Relaxed structures from a DFT study of Mo(NH3)P(PF3) adsorbed on Mo/N-terminated β-Mo2N(001)

They can include metastable forms and reference structures, such as a clean host or a free molecule. Learned potentials proposed many of the starting structures, and made any amorphous part.

A slab (F3H3Mo73N37P2), relaxed in rev-vdW-DF2 with the first 72 atoms held:
118
Lattice="12.0037 0 0 -3.0009 9.0027 0 0 0 27.5" pbc="T T F"
Mo 1.511 1.5 6
Mo 7.512 1.5 6
Mo -1.49 4.501 6
Mo 4.511 4.501 6
Mo 1.51 7.502 6
Mo 7.512 7.502 6
N 0.01 0 6.094
N 6.012 0 6.094
N 3.011 3.001 6.094
N 9.013 3.001 6.094
N 0.01 6.002 6.094
N 6.012 6.002 6.094
Mo 4.511 1.5 6.189
Mo 10.513 1.5 6.189
Mo 1.511 4.501 6.189
Mo 7.512 4.501 6.189
Mo -1.49 7.502 6.189
Mo 4.511 7.502 6.189
Mo 3.011 0 7.997
Mo 9.013 0 7.997
Mo 0.01 3.001 7.997
Mo 6.012 3.001 7.997
Mo 3.011 6.002 7.997
Mo 9.013 6.002 7.997
N 1.511 1.5 8.091
N 7.512 1.5 8.091
N -1.49 4.501 8.091
N 4.511 4.501 8.091
N 1.51 7.502 8.091
N 7.512 7.502 8.091
Mo 0.01 0 8.185
Mo 6.012 0 8.185
Mo 3.011 3.001 8.185
Mo 9.013 3.001 8.185
Mo 0.01 6.002 8.185
Mo 6.012 6.002 8.185
Mo 4.511 1.5 9.993
Mo 10.513 1.5 9.993
Mo 1.511 4.501 9.993
Mo 7.512 4.501 9.993
Mo -1.49 7.502 9.993
Mo 4.511 7.502 9.993
N 3.011 0 10.088
N 9.013 0 10.088
N 0.01 3.001 10.088
N 6.012 3.001 10.088
N 3.011 6.002 10.088
N 9.013 6.002 10.088
Mo 1.511 1.5 10.182
Mo 7.512 1.5 10.182
Mo -1.49 4.501 10.182
Mo 4.511 4.501 10.182
Mo 1.51 7.502 10.182
Mo 7.512 7.502 10.182
Mo 0.01 0 11.99
Mo 6.012 0 11.99
Mo 3.011 3.001 11.99
Mo 9.013 3.001 11.99
Mo 0.01 6.002 11.99
Mo 6.012 6.002 11.99
N 4.511 1.5 12.084
N 10.513 1.5 12.084
N 1.511 4.501 12.084
N 7.512 4.501 12.084
N -1.49 7.502 12.084
N 4.511 7.502 12.084
Mo 3.011 0 12.178
Mo 9.013 0 12.178
Mo 0.01 3.001 12.178
Mo 6.012 3.001 12.178
Mo 3.011 6.002 12.178
Mo 9.013 6.002 12.178
Mo 7.536 7.48 13.92
N 9 3.014 14.02
Mo -1.438 4.449 14.046
N 5.992 0.014 14.057
N 11.988 0.011 14.081
Mo 7.492 1.542 14.109
N 3.015 2.989 14.055
N 0.016 5.998 14.054
N 6.001 6.015 14.057
Mo 1.521 1.464 14.159
Mo 4.531 4.508 14.155
Mo 1.483 7.506 14.189
Mo 4.45 7.463 14.247
Mo -1.481 7.561 14.213
Mo 4.533 1.521 14.279
Mo 10.531 1.586 14.253
Mo 7.456 4.436 14.26
Mo 1.492 4.493 14.254
N 7.474 7.521 15.931
Mo -0.003 3.009 15.972
Mo 2.96 3.043 16.037
Mo 2.985 6.002 16.008
Mo 9.018 6.003 15.955
Mo 0.087 0.075 16.12
Mo 5.972 2.975 16.067
Mo 8.993 3.019 16.127
Mo 5.876 5.988 16.112
Mo -0.104 6.128 16.085
Mo -0.058 8.942 16.068
Mo 5.937 8.925 16.064
Mo 3.063 8.964 16.054
N 7.495 1.528 16.22
N -1.459 4.475 16.166
N 1.529 1.583 16.349
N 4.43 4.479 16.312
N 1.542 7.513 16.328
P -1.598 7.496 17.624
Mo 7.94 7.261 17.895
F 5.949 2.938 18.006
P 5.503 7.541 17.963
F 8.982 3.175 18.071
H 8.485 4.795 18.99
F 4.371 7.51 19.151
N 8.166 5.661 19.467
H 7.27 5.427 19.905
H 8.84 5.858 20.214

A slab (F3H3Mo73N37P2), relaxed in rev-vdW-DF2 with the first 72 atoms held:
118
Lattice="12.0037 0 0 -3.0009 9.0027 0 0 0 27.5" pbc="T T F"
Mo 1.511 1.5 6
Mo 7.512 1.5 6
Mo -1.49 4.501 6
Mo 4.511 4.501 6
Mo 1.51 7.502 6
Mo 7.512 7.502 6
N 0.01 0 6.094
N 6.012 0 6.094
N 3.011 3.001 6.094
N 9.013 3.001 6.094
N 0.01 6.002 6.094
N 6.012 6.002 6.094
Mo 4.511 1.5 6.189
Mo 10.513 1.5 6.189
Mo 1.511 4.501 6.189
Mo 7.512 4.501 6.189
Mo -1.49 7.502 6.189
Mo 4.511 7.502 6.189
Mo 3.011 0 7.997
Mo 9.013 0 7.997
Mo 0.01 3.001 7.997
Mo 6.012 3.001 7.997
Mo 3.011 6.002 7.997
Mo 9.013 6.002 7.997
N 1.511 1.5 8.091
N 7.512 1.5 8.091
N -1.49 4.501 8.091
N 4.511 4.501 8.091
N 1.51 7.502 8.091
N 7.512 7.502 8.091
Mo 0.01 0 8.185
Mo 6.012 0 8.185
Mo 3.011 3.001 8.185
Mo 9.013 3.001 8.185
Mo 0.01 6.002 8.185
Mo 6.012 6.002 8.185
Mo 4.511 1.5 9.993
Mo 10.513 1.5 9.993
Mo 1.511 4.501 9.993
Mo 7.512 4.501 9.993
Mo -1.49 7.502 9.993
Mo 4.511 7.502 9.993
N 3.011 0 10.088
N 9.013 0 10.088
N 0.01 3.001 10.088
N 6.012 3.001 10.088
N 3.011 6.002 10.088
N 9.013 6.002 10.088
Mo 1.511 1.5 10.182
Mo 7.512 1.5 10.182
Mo -1.49 4.501 10.182
Mo 4.511 4.501 10.182
Mo 1.51 7.502 10.182
Mo 7.512 7.502 10.182
Mo 0.01 0 11.99
Mo 6.012 0 11.99
Mo 3.011 3.001 11.99
Mo 9.013 3.001 11.99
Mo 0.01 6.002 11.99
Mo 6.012 6.002 11.99
N 4.511 1.5 12.084
N 10.513 1.5 12.084
N 1.511 4.501 12.084
N 7.512 4.501 12.084
N -1.49 7.502 12.084
N 4.511 7.502 12.084
Mo 3.011 0 12.178
Mo 9.013 0 12.178
Mo 0.01 3.001 12.178
Mo 6.012 3.001 12.178
Mo 3.011 6.002 12.178
Mo 9.013 6.002 12.178
Mo 7.577 1.434 14.036
N 9.02 2.997 14.026
Mo 4.552 4.472 14.027
N 0.014 0.014 14.068
N 3.009 3.02 14.077
N -0.009 6.029 14.066
N 6.03 5.996 14.066
N 3.02 8.999 14.056
Mo 1.547 1.494 14.187
Mo 4.443 1.47 14.2
Mo 10.484 4.516 14.173
Mo 7.577 4.564 14.236
Mo 7.521 7.475 14.178
Mo 1.487 7.558 14.176
Mo 10.488 1.494 14.274
Mo 1.495 4.523 14.253
Mo -1.516 7.5 14.27
Mo 4.529 7.514 14.252
Mo 0.03 3.042 15.982
Mo 6.029 2.95 15.992
Mo 2.974 6.025 15.974
Mo 8.995 6.004 16.015
Mo 5.996 8.983 15.979
Mo 11.971 0.028 16.057
Mo 3.046 0.088 16.072
Mo 5.873 0.065 16.081
Mo 2.96 2.916 16.116
Mo 8.995 3.048 16.058
N 4.431 4.593 16.085
Mo 0.046 5.989 16.053
Mo 6.053 6.05 16.113
N 7.563 1.46 16.169
N -1.483 4.52 16.315
N 1.461 7.505 16.34
N 1.4 1.499 16.372
N 7.531 7.529 16.356
P 4.585 1.654 17.628
Mo 5.089 4.133 17.96
F 8.49 3.311 18.273
F 8.424 5.649 18.338
P 7.234 4.468 18.583
N 4.389 3.932 20.131
H 3.747 3.138 20.204
F 7.593 4.424 20.173
H 3.896 4.772 20.448
H 5.168 3.767 20.774

A slab (F3H3Mo73N37P2), relaxed in rev-vdW-DF2 with the first 72 atoms held:
118
Lattice="12.0037 0 0 -3.0009 9.0027 0 0 0 27.5" pbc="T T F"
Mo 1.511 1.5 6
Mo 7.512 1.5 6
Mo -1.49 4.501 6
Mo 4.511 4.501 6
Mo 1.51 7.502 6
Mo 7.512 7.502 6
N 0.01 0 6.094
N 6.012 0 6.094
N 3.011 3.001 6.094
N 9.013 3.001 6.094
N 0.01 6.002 6.094
N 6.012 6.002 6.094
Mo 4.511 1.5 6.189
Mo 10.513 1.5 6.189
Mo 1.511 4.501 6.189
Mo 7.512 4.501 6.189
Mo -1.49 7.502 6.189
Mo 4.511 7.502 6.189
Mo 3.011 0 7.997
Mo 9.013 0 7.997
Mo 0.01 3.001 7.997
Mo 6.012 3.001 7.997
Mo 3.011 6.002 7.997
Mo 9.013 6.002 7.997
N 1.511 1.5 8.091
N 7.512 1.5 8.091
N -1.49 4.501 8.091
N 4.511 4.501 8.091
N 1.51 7.502 8.091
N 7.512 7.502 8.091
Mo 0.01 0 8.185
Mo 6.012 0 8.185
Mo 3.011 3.001 8.185
Mo 9.013 3.001 8.185
Mo 0.01 6.002 8.185
Mo 6.012 6.002 8.185
Mo 4.511 1.5 9.993
Mo 10.513 1.5 9.993
Mo 1.511 4.501 9.993
Mo 7.512 4.501 9.993
Mo -1.49 7.502 9.993
Mo 4.511 7.502 9.993
N 3.011 0 10.088
N 9.013 0 10.088
N 0.01 3.001 10.088
N 6.012 3.001 10.088
N 3.011 6.002 10.088
N 9.013 6.002 10.088
Mo 1.511 1.5 10.182
Mo 7.512 1.5 10.182
Mo -1.49 4.501 10.182
Mo 4.511 4.501 10.182
Mo 1.51 7.502 10.182
Mo 7.512 7.502 10.182
Mo 0.01 0 11.99
Mo 6.012 0 11.99
Mo 3.011 3.001 11.99
Mo 9.013 3.001 11.99
Mo 0.01 6.002 11.99
Mo 6.012 6.002 11.99
N 4.511 1.5 12.084
N 10.513 1.5 12.084
N 1.511 4.501 12.084
N 7.512 4.501 12.084
N -1.49 7.502 12.084
N 4.511 7.502 12.084
Mo 3.011 0 12.178
Mo 9.013 0 12.178
Mo 0.01 3.001 12.178
Mo 6.012 3.001 12.178
Mo 3.011 6.002 12.178
Mo 9.013 6.002 12.178
N 3.01 2.979 14.045
N 9.013 3.013 14.028
Mo -1.437 4.461 14.041
Mo 7.529 7.461 14.024
N 5.991 0.011 14.056
Mo 7.49 1.55 14.138
Mo 4.539 4.503 14.123
N 0.022 5.992 14.057
N 6 6.011 14.089
N -3 9 14.073
Mo 1.524 1.463 14.169
Mo 1.505 4.496 14.245
Mo 7.471 4.476 14.235
Mo 1.479 7.506 14.186
Mo -1.462 7.562 14.204
Mo 4.534 1.534 14.271
Mo 10.5 1.54 14.255
Mo 4.496 7.484 14.265
Mo 8.984 0.03 15.959
Mo 5.918 2.937 16.045
Mo -0.032 3.003 15.975
Mo 2.949 3.074 16.031
Mo 3.005 6.002 15.977
Mo 9.082 6.024 16.011
Mo 3.069 8.959 16.038
Mo 0.144 0.111 16.102
Mo 8.919 3.015 16.06
Mo -0.039 6.136 16.084
N 7.419 7.647 16.08
Mo -0.062 8.947 16.051
N -1.47 4.468 16.175
Mo 6.103 5.862 16.232
N 7.473 1.514 16.284
N 4.46 4.532 16.264
N 1.562 7.531 16.34
N 1.554 1.62 16.359
P -1.551 7.499 17.637
F 5.497 2.522 17.915
Mo 7.979 7.192 17.934
F 8.391 3.598 18.139
P 7.246 5.045 18.191
F 6.638 4.431 19.565
N 8.148 7.816 20.127
H 8.682 8.686 20.207
H 7.231 7.971 20.556
H 8.633 7.103 20.676

A slab (F3H3Mo73N37P2), relaxed in rev-vdW-DF2 with the first 72 atoms held:
118
Lattice="12.0037 0 0 -3.0009 9.0027 0 0 0 27.5" pbc="T T F"
Mo 1.511 1.5 6
Mo 7.512 1.5 6
Mo -1.49 4.501 6
Mo 4.511 4.501 6
Mo 1.51 7.502 6
Mo 7.512 7.502 6
N 0.01 0 6.094
N 6.012 0 6.094
N 3.011 3.001 6.094
N 9.013 3.001 6.094
N 0.01 6.002 6.094
N 6.012 6.002 6.094
Mo 4.511 1.5 6.189
Mo 10.513 1.5 6.189
Mo 1.511 4.501 6.189
Mo 7.512 4.501 6.189
Mo -1.49 7.502 6.189
Mo 4.511 7.502 6.189
Mo 3.011 0 7.997
Mo 9.013 0 7.997
Mo 0.01 3.001 7.997
Mo 6.012 3.001 7.997
Mo 3.011 6.002 7.997
Mo 9.013 6.002 7.997
N 1.511 1.5 8.091
N 7.512 1.5 8.091
N -1.49 4.501 8.091
N 4.511 4.501 8.091
N 1.51 7.502 8.091
N 7.512 7.502 8.091
Mo 0.01 0 8.185
Mo 6.012 0 8.185
Mo 3.011 3.001 8.185
Mo 9.013 3.001 8.185
Mo 0.01 6.002 8.185
Mo 6.012 6.002 8.185
Mo 4.511 1.5 9.993
Mo 10.513 1.5 9.993
Mo 1.511 4.501 9.993
Mo 7.512 4.501 9.993
Mo -1.49 7.502 9.993
Mo 4.511 7.502 9.993
N 3.011 0 10.088
N 9.013 0 10.088
N 0.01 3.001 10.088
N 6.012 3.001 10.088
N 3.011 6.002 10.088
N 9.013 6.002 10.088
Mo 1.511 1.5 10.182
Mo 7.512 1.5 10.182
Mo -1.49 4.501 10.182
Mo 4.511 4.501 10.182
Mo 1.51 7.502 10.182
Mo 7.512 7.502 10.182
Mo 0.01 0 11.99
Mo 6.012 0 11.99
Mo 3.011 3.001 11.99
Mo 9.013 3.001 11.99
Mo 0.01 6.002 11.99
Mo 6.012 6.002 11.99
N 4.511 1.5 12.084
N 10.513 1.5 12.084
N 1.511 4.501 12.084
N 7.512 4.501 12.084
N -1.49 7.502 12.084
N 4.511 7.502 12.084
Mo 3.011 0 12.178
Mo 9.013 0 12.178
Mo 0.01 3.001 12.178
Mo 6.012 3.001 12.178
Mo 3.011 6.002 12.178
Mo 9.013 6.002 12.178
N 9.002 3.014 14.037
Mo 7.544 7.456 14.042
N 5.996 0.007 14.065
N 3.014 2.986 14.067
Mo -1.421 4.451 14.075
N 0.021 5.993 14.061
N 6.005 6.004 14.051
N 9.003 8.994 14.069
Mo 1.526 1.45 14.178
Mo 7.47 1.536 14.16
Mo 10.52 1.525 14.249
Mo 4.542 4.506 14.181
Mo 7.443 4.453 14.246
Mo -1.469 7.547 14.207
Mo 1.486 7.504 14.187
Mo 4.527 1.525 14.273
Mo 1.511 4.492 14.257
Mo 4.49 7.496 14.262
Mo 8.989 0.043 15.958
Mo -0.007 2.984 15.989
Mo 6.025 3.037 16.017
Mo 9.023 2.976 16.022
Mo 2.994 6.004 15.99
Mo 0.118 0.051 16.102
Mo 2.987 3.037 16.055
Mo 5.959 5.977 16.117
Mo 9.043 5.966 16.056
Mo -0.077 6.1 16.085
N 7.405 7.601 16.128
Mo -0.061 8.929 16.07
Mo 3.041 8.994 16.056
N -1.465 4.444 16.247
N 7.479 1.542 16.328
N 4.465 4.498 16.349
N 1.552 7.503 16.332
N 1.548 1.584 16.361
P -1.648 7.446 17.629
Mo 7.847 6.951 17.991
F 6.504 3.556 18.295
P 6.638 5.168 18.791
F 5.13 5.214 19.355
F 7.232 4.637 20.233
N 8.248 7.527 20.167
H 9.053 8.159 20.218
H 7.449 7.984 20.617
H 8.468 6.689 20.713

A slab (F3H3Mo73N37P2), relaxed in rev-vdW-DF2 with the first 72 atoms held:
118
Lattice="12.0037 0 0 -3.0009 9.0027 0 0 0 27.5" pbc="T T F"
Mo 1.511 1.5 6
Mo 7.512 1.5 6
Mo -1.49 4.501 6
Mo 4.511 4.501 6
Mo 1.51 7.502 6
Mo 7.512 7.502 6
N 0.01 0 6.094
N 6.012 0 6.094
N 3.011 3.001 6.094
N 9.013 3.001 6.094
N 0.01 6.002 6.094
N 6.012 6.002 6.094
Mo 4.511 1.5 6.189
Mo 10.513 1.5 6.189
Mo 1.511 4.501 6.189
Mo 7.512 4.501 6.189
Mo -1.49 7.502 6.189
Mo 4.511 7.502 6.189
Mo 3.011 0 7.997
Mo 9.013 0 7.997
Mo 0.01 3.001 7.997
Mo 6.012 3.001 7.997
Mo 3.011 6.002 7.997
Mo 9.013 6.002 7.997
N 1.511 1.5 8.091
N 7.512 1.5 8.091
N -1.49 4.501 8.091
N 4.511 4.501 8.091
N 1.51 7.502 8.091
N 7.512 7.502 8.091
Mo 0.01 0 8.185
Mo 6.012 0 8.185
Mo 3.011 3.001 8.185
Mo 9.013 3.001 8.185
Mo 0.01 6.002 8.185
Mo 6.012 6.002 8.185
Mo 4.511 1.5 9.993
Mo 10.513 1.5 9.993
Mo 1.511 4.501 9.993
Mo 7.512 4.501 9.993
Mo -1.49 7.502 9.993
Mo 4.511 7.502 9.993
N 3.011 0 10.088
N 9.013 0 10.088
N 0.01 3.001 10.088
N 6.012 3.001 10.088
N 3.011 6.002 10.088
N 9.013 6.002 10.088
Mo 1.511 1.5 10.182
Mo 7.512 1.5 10.182
Mo -1.49 4.501 10.182
Mo 4.511 4.501 10.182
Mo 1.51 7.502 10.182
Mo 7.512 7.502 10.182
Mo 0.01 0 11.99
Mo 6.012 0 11.99
Mo 3.011 3.001 11.99
Mo 9.013 3.001 11.99
Mo 0.01 6.002 11.99
Mo 6.012 6.002 11.99
N 4.511 1.5 12.084
N 10.513 1.5 12.084
N 1.511 4.501 12.084
N 7.512 4.501 12.084
N -1.49 7.502 12.084
N 4.511 7.502 12.084
Mo 3.011 0 12.178
Mo 9.013 0 12.178
Mo 0.01 3.001 12.178
Mo 6.012 3.001 12.178
Mo 3.011 6.002 12.178
Mo 9.013 6.002 12.178
N 6.003 6.016 14.028
Mo 7.578 7.451 14.019
N -2.978 8.993 14.045
N 6.011 0.015 14.072
N 2.998 3.008 14.069
N 8.994 2.992 14.086
N 0.014 5.991 14.056
Mo 1.482 1.502 14.175
Mo 7.529 1.489 14.175
Mo 10.53 1.532 14.212
Mo -1.488 4.464 14.164
Mo 4.478 4.556 14.159
Mo 1.519 7.513 14.163
Mo 4.452 7.472 14.242
Mo 4.492 1.5 14.259
Mo 1.526 4.531 14.255
Mo 7.511 4.536 14.262
Mo -1.497 7.479 14.25
Mo 3.029 0.004 15.989
Mo 5.92 3.087 15.963
Mo 2.955 6.017 15.982
Mo 8.992 5.973 15.978
Mo -0.002 6.053 16.047
Mo 6.087 8.926 16.016
Mo -0.001 0.124 16.078
Mo -0.057 2.953 16.073
Mo 3.019 3.004 16.06
Mo 9.086 2.977 16.131
Mo 5.95 5.998 16.051
Mo 2.984 8.972 16.084
N 7.551 7.445 16.156
N 1.584 1.509 16.326
N 7.282 1.694 16.322
N -1.47 4.568 16.312
N 4.42 4.576 16.348
N 1.489 7.503 16.382
P 10.577 1.501 17.625
Mo 8.263 0.946 18.021
F 5.698 6.482 18.319
H 5.519 1.362 18.742
P 5.913 8.003 19.059
N 6.358 1.24 19.331
F 7.418 7.64 19.433
H 6.442 2.083 19.913
H 6.173 0.453 19.959
F 5.241 7.432 20.413
